## TaNbC2 (No. 12), C2/m ordering
SCAN results
average DOS within approximately ±0.4 eV of the Fermi level: 0.329 states/eV per atom

## Cu2ZnSnSe2Te2 (No. 1)
SG4 results
average DOS within approximately ±0.4 eV of the Fermi level: 0.149 states/eV per atom

## PdCrSe4 (No. 10), moments aligned ferromagnetically
rev-vdW-DF2 results
average DOS within approximately ±0.4 eV of the Fermi level: 0.477 states/eV per atom
spin polarization near the Fermi level: 33.55 %
highest spin magnetic moment among all atomic sites: 2.603 μ_B

## Ba4In4AsP3 (No. 6)
SG4 results
average DOS within approximately ±0.4 eV of the Fermi level: 0.231 states/eV per atom

## Zr3PdSi3 (No. 12)
WC results
average DOS within approximately ±0.4 eV of the Fermi level: 0.461 states/eV per atom

## C12H8AgN5S3 (No. 5)
r2SCAN+D3(BJ) results
average DOS within approximately ±0.4 eV of the Fermi level: 0.080 states/eV per atom

## Ba2Ru2O7 (No. 227)
MS0 results
average DOS within approximately ±0.4 eV of the Fermi level: 0.870 states/eV per atom

## Ta3NbSi2 (No. 63)
BEEF-vdW results
average DOS within approximately ±0.4 eV of the Fermi level: 0.626 states/eV per atom

## V2Se3Te (No. 187)
SCAN+rVV10 results
average DOS within approximately ±0.4 eV of the Fermi level: 0.306 states/eV per atom
spin polarization near the Fermi level: 11.06 %
highest spin magnetic moment among all atomic sites: 1.212 μ_B

## Pd3Ni3Ag2AuIn6 (No. 146)
vdW-DF2 results
average DOS within approximately ±0.4 eV of the Fermi level: 0.475 states/eV per atom

## Ti2Pt2SiGe (P21/m), at 8 GPa
hybrid DFT (HSE06) results
remark: doubtful: the average over energy may be far from the value at the Fermi level itself, and can even change the other way
average DOS within approximately ±0.4 eV of the Fermi level: 0.199 states/eV per atom

## Mn2FeNi9 (No. 164)
hybrid DFT (HSE06) results
average DOS within approximately ±0.4 eV of the Fermi level: 0.217 states/eV per atom
spin polarization near the Fermi level: -3.61 %
highest spin magnetic moment among all atomic sites: 3.940 μ_B

## CoPtSe4 (No. 13)
hybrid DFT (HSE06) results
average DOS within approximately ±0.4 eV of the Fermi level: 0.245 states/eV per atom

## V6AlGa (No. 115)
DFT (PBEsol) results
average DOS within approximately ±0.4 eV of the Fermi level: 1.431 states/eV per atom
highest spin magnetic moment among all atomic sites: 0.000 μ_B

## Pt3AuSn8 (No. 148), under 3 GPa
DFT (PBEsol) results
average DOS within approximately ±0.4 eV of the Fermi level: 0.485 states/eV per atom

## ZnVAlO4 (Imma), spins ferromagnetic
BEEF-vdW results
average DOS within approximately ±0.4 eV of the Fermi level: 0.343 states/eV per atom
spin polarization near the Fermi level: 99.94 %
highest spin magnetic moment among all atomic sites: 1.835 μ_B

## Zr3Co3Zn2Hg (No. 40), Pm atomic arrangement with 67% mixed pairs
DFT (r2SCAN) results
average DOS within approximately ±0.4 eV of the Fermi level: 0.754 states/eV per atom
spin polarization near the Fermi level: -15.49 %
highest spin magnetic moment among all atomic sites: 1.228 μ_B
relative energy vs. the Amm2 ordering with 33% heteroatomic pairs: 13.38 meV atom⁻¹

## AuCu5Sn6 (No. 12), applied [001]–[010] shear of +4.5%
DFT (PBEsol) results
average DOS within approximately ±0.4 eV of the Fermi level: 0.354 states/eV per atom
shearing stress (τ): 1.069 GPa

## Ru6CuRhAl16 (No. 12), biaxially strained by +2% in the (001) plane
DFT (PBEsol) results
average DOS within approximately ±0.4 eV of the Fermi level: 0.281 states/eV per atom
strain energy: 7.994 meV atom⁻¹
mean in-plane stress σ_∥ (positive = tensile): 4.602 GPa

## Co2AgCu (No. 51)
DFT (PBEsol) results
average DOS within approximately ±0.4 eV of the Fermi level: 0.829 states/eV per atom
spin polarization near the Fermi level: -53.82 %
highest spin magnetic moment among all atomic sites: 1.600 μ_B
energy relative to the P4mm ordering: 0.826 meV atom⁻¹

## SnMo3Se6Te2 (No. 156), under 4.5 GPa
hybrid DFT (HSE06) results
average DOS within approximately ±0.4 eV of the Fermi level: 0.425 states/eV per atom

## Ba3Bi2C7 (No. 139)
DFT (r2SCAN) results
average DOS within approximately ±0.4 eV of the Fermi level: 0.828 states/eV per atom

## NiPtAl12 (No. 2)
hybrid DFT (HSE06) results
average DOS within approximately ±0.4 eV of the Fermi level: 0.281 states/eV per atom

## Fe7V6 (No. 166)
DFT (r2SCAN) results
remark: doubtful
average DOS within approximately ±0.4 eV of the Fermi level: 0.957 states/eV per atom
spin polarization near the Fermi level: 9.98 %
highest spin magnetic moment among all atomic sites: 2.142 μ_B

## Y6As2SbBi3 (No. 12), -3% strain applied along the [100] axis
DFT (PBEsol) results
average DOS within approximately ±0.4 eV of the Fermi level: 0.182 states/eV per atom
strain energy: 11.33 meV atom⁻¹
uniaxial normal stress (compression negative): -4.343 GPa

## Cu2ZnTiTe4 (Aem2)
DFT (r2SCAN) results
average DOS within approximately ±0.4 eV of the Fermi level: 0.450 states/eV per atom
spin polarization near the Fermi level: 36.88 %
highest spin magnetic moment among all atomic sites: 0.274 μ_B

## Nb3Co4Ge2Si2 (Immm)
DFT (r2SCAN) results
average DOS within approximately ±0.4 eV of the Fermi level: 0.560 states/eV per atom
polycrystalline shear modulus in the Voigt-Reuss-Hill approximation: 119.8 GPa
Young's modulus E in the Hill approximation: 303.6 GPa
ν_VRH: 0.268
polycrystalline longitudinal sound velocity: 6.815 km/s
S-wave velocity of the polycrystalline material: 3.838 km/s

## Fe9Al2Pt (No. 164)
DFT (r2SCAN) results
average DOS within approximately ±0.4 eV of the Fermi level: 0.666 states/eV per atom
spin polarization near the Fermi level: -55.45 %
highest spin magnetic moment among all atomic sites: 2.885 μ_B

## Ni8CuAu3 (P-6m2), at 6 GPa
DFT (PBEsol) results
average DOS within approximately ±0.4 eV of the Fermi level: 1.706 states/eV per atom
spin polarization near the Fermi level: -37.90 %
highest spin magnetic moment among all atomic sites: 0.404 μ_B

## Ni2Cu7Sn3 (No. 44)
optB86b-vdW results
average DOS within approximately ±0.4 eV of the Fermi level: 0.360 states/eV per atom

## AuMnZrS4 (No. 74)
DFT (r2SCAN) results
average DOS within approximately ±0.4 eV of the Fermi level: 0.275 states/eV per atom
spin polarization near the Fermi level: 87.32 %
highest spin magnetic moment among all atomic sites: 3.935 μ_B

## Ru5NiSi6 (No. 12), under uniaxial strain of +2% in the [010] direction, other dimensions fixed
DFT (r2SCAN) results
average DOS within approximately ±0.4 eV of the Fermi level: 0.415 states/eV per atom
strain energy: 5.082 meV atom⁻¹
uniaxial normal stress (compression negative): 6.791 GPa